Q: What does TASK give for an ordinary Si-Si bond close to the interface of SiO2 with Si0.75Ge0.25(001) coherently strained to Si (1.5 Å into Si0.75Ge0.25 from interface no. 1, site having 1 O and 3 Si atoms as bonding partners) (remark: one site in one model; one charge is only metastable; the same calculation in HSE06 missed its lab check)?
A: The +2/0 CTL relative to the Si0.75Ge0.25 VBM is -1.26 eV.